DFT results

| Crystal | Space group | Case | Method | Remark | Result |
|---|---|---|---|---|---|
| In₇RhGeO₈ | F4̄3m | holes in the valence band | HSE06 + SOC | - | absolute Seebeck coefficient S(T = 600 K) at doping level N = 1e+18 cm⁻³ 871 μV K⁻¹; absolute Seebeck coefficient S(T = 600 K) at doping level N = 1e+19 cm⁻³ 672 μV K⁻¹; absolute Seebeck coefficient S(T = 600 K) at doping level N = 1e+20 cm⁻³ 474 μV K⁻¹; absolute Seebeck coefficient S(T = 600 K) at doping level N = 1e+21 cm⁻³ 273 μV K⁻¹ |
| lanthanum silver oxysulfide | P4/nmm | holes in the valence band | HSE06 + SOC | - | absolute Seebeck coefficient S(T = 600 K) at doping level N = 1e+18 cm⁻³ 649 μV K⁻¹; absolute Seebeck coefficient S(T = 600 K) at doping level N = 1e+19 cm⁻³ 451 μV K⁻¹; absolute Seebeck coefficient S(T = 600 K) at doping level N = 1e+20 cm⁻³ 259 μV K⁻¹; absolute Seebeck coefficient S(T = 600 K) at doping level N = 1e+21 cm⁻³ 100 μV K⁻¹ |
| strontium ye'elimite (Sr₄Al₆O₁₂(SO₄)) | I4̄3m | negative charge carriers (e⁻) | r2SCAN + SOC | - | absolute Seebeck coefficient S(T = 600 K) at doping level N = 1e+18 cm⁻³ -495 μV K⁻¹; absolute Seebeck coefficient S(T = 600 K) at doping level N = 1e+19 cm⁻³ -300 μV K⁻¹; absolute Seebeck coefficient S(T = 600 K) at doping level N = 1e+20 cm⁻³ -125 μV K⁻¹ |
| ordered Ba₃As₀.₅P₁.₅ | R3 | holes in the valence band | r2SCAN + SOC | The undoped crystal's own electrons and holes change the coefficient by 10 μV/K or more up to 10¹⁸ per cm³ at 900 K, and the second set's often at heavier doping and lower temperature too. Those values hang on the gap, and on giving electrons and holes the same relaxation time. r2SCAN usually makes a gap too narrow. HSE06 gives these bands a gap of 1.43 eV | absolute Seebeck coefficient S(T = 600 K) at doping level N = 1e+18 cm⁻³ 774 μV K⁻¹; absolute Seebeck coefficient S(T = 600 K) at doping level N = 1e+19 cm⁻³ 576 μV K⁻¹; absolute Seebeck coefficient S(T = 600 K) at doping level N = 1e+20 cm⁻³ 378 μV K⁻¹; absolute Seebeck coefficient S(T = 600 K) at doping level N = 1e+21 cm⁻³ 183 μV K⁻¹ |
| BaCa₂As₂ | P3̄m1 | holes in the valence band | r2SCAN + SOC | - | absolute Seebeck coefficient S(T = 600 K) at doping level N = 1e+18 cm⁻³ 796 μV K⁻¹; absolute Seebeck coefficient S(T = 600 K) at doping level N = 1e+19 cm⁻³ 598 μV K⁻¹; absolute Seebeck coefficient S(T = 600 K) at doping level N = 1e+20 cm⁻³ 401 μV K⁻¹; absolute Seebeck coefficient S(T = 600 K) at doping level N = 1e+21 cm⁻³ 212 μV K⁻¹ |
| BeSnP₂ | I4̄2d | holes in the valence band | r2SCAN + SOC | - | absolute Seebeck coefficient S(T = 600 K) at doping level N = 1e+18 cm⁻³ 590 μV K⁻¹; absolute Seebeck coefficient S(T = 600 K) at doping level N = 1e+19 cm⁻³ 394 μV K⁻¹; absolute Seebeck coefficient S(T = 600 K) at doping level N = 1e+20 cm⁻³ 213 μV K⁻¹; absolute Seebeck coefficient S(T = 600 K) at doping level N = 1e+21 cm⁻³ 78 μV K⁻¹ |
| rock salt sodium fluoride | Fm3̄m | negative charge carriers (e⁻) | r2SCAN + SOC | - | absolute Seebeck coefficient S(T = 600 K) at doping level N = 1e+18 cm⁻³ -511 μV K⁻¹; absolute Seebeck coefficient S(T = 600 K) at doping level N = 1e+19 cm⁻³ -315 μV K⁻¹; absolute Seebeck coefficient S(T = 600 K) at doping level N = 1e+20 cm⁻³ -137 μV K⁻¹ |
| Ba2La(CO3)3F | P21/m | holes | HSE06 + SOC | - | absolute Seebeck coefficient S(T = 600 K) at doping level N = 1e+18 cm⁻³ 667 μV K⁻¹; absolute Seebeck coefficient S(T = 600 K) at doping level N = 1e+19 cm⁻³ 469 μV K⁻¹; absolute Seebeck coefficient S(T = 600 K) at doping level N = 1e+20 cm⁻³ 271 μV K⁻¹; absolute Seebeck coefficient S(T = 600 K) at doping level N = 1e+21 cm⁻³ 88 μV K⁻¹ |